* NiFe intermetallic, thin film exposing the (001) face, ~9 Å thick ({10-10} of the parent hexagonal lattice), outermost Fe replaced by Ru: GGA-PBEsol DOS near E$_{F}$ (about ±0.2 eV) 1.288 states/eV per atom, spin polarisation of the electronic states near the Fermi level -27.58 %, maximum local spin moment 2.631 Bohr magnetons
* Ta3CN2 [Amm2], (010) surface, 4.6 Å film: PET-OMat-S (machine-learned potential) γ$_{surf}$ 2.73 J m⁻²
* WAsI [Pm]: rev-vdW-DF2 DOS near E$_{F}$ (about ±0.4 eV) 0.515 states/eV per atom
* brucite MgH2O2 [P-3m1], sheet, 2 layers: PBE+D3(BJ) distance between the outermost atomic planes 8.633 Å, mean layer spacing 4.622 Å